Calculated properties

r²SCAN run on Zr3B4 (Immm) finished: average DOS within approximately ±0.2 eV of the Fermi level = 0.438 states/eV per atom